Calculations on the reaction O-H* + SiH2I2 → O-SiHI2* + H2 on amorphous SiO2 with 4.1 OH per nm² (1.45 nm² cell, gas at 10 Pa) with transition-state theory on r2SCAN+rVV10 (remark: this method missed its lab check on sticking probabilities; one patch of a glass that a learned potential made; the slab has a lower form; with estimated vibrations) yield a log10 of the forward prefactor in s⁻¹ at 250 °C, with the adsorbed state as the initial state of 11.6 and a decadic logarithm of the rate coefficient in s⁻¹ for reaction out of the adsorbed state at 250 °C of -0.1.
Calculations on the reaction Ru(tmm)(CO)3 → C7H5O3Ru* + H* (by C-H scission; Ru(tmm)(CO)3 = tricarbonyl(trimethylenemethane)ruthenium) at a full inhibitor layer of butylphosphonic acid (bound by BuPO3H2 → PC4H10O3* + ½ H2; 5.7 per nm²) on Ru (0001), bare (1.57 nm² supercell, gas pressure 10 Pa) with transition-state theory on r2SCAN+rVV10 (remark: not checked against measurements; a surface atom is drawn up, over an unknown barrier; from a constrained structure, not a true saddle; its electronic state is in doubt; the reference layer relaxed to a lower form; with estimated vibrations) yield a log10 of the forward prefactor in s⁻¹ at 250 °C, with the adsorbed state as the initial state of 12.5 and a decadic logarithm of the rate coefficient in s⁻¹ for reaction out of the adsorbed state at 250 °C of -67.1.
Calculations on the reaction SiMe3(NEt2) → SiMe3* + NEt2* (SiMe3(NEt2) = (diethylamino)trimethylsilane) on clean TiN(100) (1.16 nm² supercell, gas pressure 10 Pa) with transition-state theory on r2SCAN+rVV10 (remark: this method missed its lab check on sticking probabilities; with estimated vibrations) yield a log10 of the forward prefactor in s⁻¹ at 250 °C, with the adsorbed state as the initial state of 12.2 and a decadic logarithm of the rate coefficient in s⁻¹ for reaction out of the adsorbed state at 250 °C of -0.7.
Calculations on the reaction [C6H4N3]* + MoCl5 → Cl* + [C6H4N3]MoCl4 at a full inhibitor layer of benzotriazole (bound by benzotriazole + OH* → C6H4N3* + H2O; 3.6 per nm²), less one molecule per cell, on amorphous Al2O3 with 7.2 OH/nm² (1.11 nm² supercell, gas pressure 10 Pa) with transition-state theory on r2SCAN+rVV10 (remark: not checked against measurements; from a constrained structure, not a true saddle; one patch of a glass that a learned potential made; the slab has a lower form; the true top may be higher; with estimated vibrations) yield a log10 of the forward prefactor in s⁻¹ at 400 °C, with the adsorbed state as the initial state of 13.2 and a decadic logarithm of the rate coefficient in s⁻¹ for reaction out of the adsorbed state at 400 °C of 1.0.
Calculations on the reaction Hf(NMe2)4 → Hf(NMe2)3* + NMe2* (Hf(NMe2)4 = tetrakis(dimethylamido)hafnium) at a full inhibitor layer of hexamethyldisilazane (bound by SiMe3(NHSiMe3) → Si2C6H18N* + ½ H2; 2.0 per nm²) on W (110), bare (1.48 nm² supercell, gas pressure 10 Pa) with transition-state theory on r2SCAN+rVV10 (remark: not checked against measurements; from a constrained structure, not a true saddle; the inhibitors move aside, over an unknown barrier; with estimated vibrations) yield a log10 of the forward prefactor in s⁻¹ at 250 °C, with the adsorbed state as the initial state of 8.2 and a decadic logarithm of the rate coefficient in s⁻¹ for reaction out of the adsorbed state at 250 °C of -25.3.
Calculations on the reaction Hf(NMe2)4 → Hf(NMe2)3* + NMe2* (Hf(NMe2)4 = tetrakis(dimethylamido)hafnium) at a full inhibitor layer of butylphosphonic acid (bound by BuPO3H2 → PC4H10O3* + ½ H2; 5.9 per nm²) on Mo (110), bare (1.54 nm² supercell, gas pressure 10 Pa) with transition-state theory on r2SCAN+rVV10 (remark: not checked against measurements; a structure isn't fully relaxed; a surface atom is drawn up, over an unknown barrier; an inhibitor lifts off the surface, over an unknown barrier; from a constrained structure, not a true saddle; includes a rearrangement of the surface; its electronic state is in doubt; the inhibitors move aside, over an unknown barrier; the top may be a constrained point on the way into the layer; with estimated vibrations) yield a log10 of the forward prefactor in s⁻¹ at 250 °C, with the adsorbed state as the initial state of 9.1 and a decadic logarithm of the rate coefficient in s⁻¹ for reaction out of the adsorbed state at 250 °C of -53.6.
Calculations on the reaction N-H* + Hf(NEtMe)4 → N-Hf(NEtMe)3* + HNEtMe (Hf(NEtMe)4 = tetrakis(ethylmethylamido)hafnium) on amorphous Si2N2O with 1.7 NH2, 3.4 OH and 3.4 NH per nm² (1.18 nm² cell, gas at 10 Pa) with transition-state theory on r2SCAN+rVV10 (remark: this method missed its lab check on sticking probabilities; crowded by its periodic images; its edge-sharing tetrahedra may be unusually reactive; one patch of a glass that a learned potential made; the slab has a lower form; with estimated vibrations) yield a log10 of the forward prefactor in s⁻¹ at 250 °C, with the adsorbed state as the initial state of 8.7 and a decadic logarithm of the rate coefficient in s⁻¹ for reaction out of the adsorbed state at 250 °C of 5.6.
Calculations on the reaction Hf(NMe2)4 → HfC8H24N4(H)* (in which the surface's O-H bond parts, with what it took from the surface in brackets; Hf(NMe2)4 = tetrakis(dimethylamido)hafnium) at a full inhibitor layer of aniline (bound by aniline + OH* → C6H6N* + H2O; 4.2 per nm²), less one molecule per cell, on amorphous HfO2 with 6.7 OH/nm² (1.19 nm² supercell, gas pressure 10 Pa) with transition-state theory on r2SCAN+rVV10 (remark: not checked against measurements; from a constrained structure, not a true saddle; one patch of a glass that a learned potential made; with estimated vibrations) yield a log10 of the forward prefactor in s⁻¹ at 250 °C, with the adsorbed state as the initial state of 9.9, a decadic logarithm of the rate coefficient in s⁻¹ for reaction out of the adsorbed state at 250 °C of 9.9, a log10 of the back-reaction rate constant in s⁻¹ at 250 °C of 12.3 and a log₁₀ of the forward reaction rate per surface site (s⁻¹) at 250 °C, back reaction ignored of 2.7.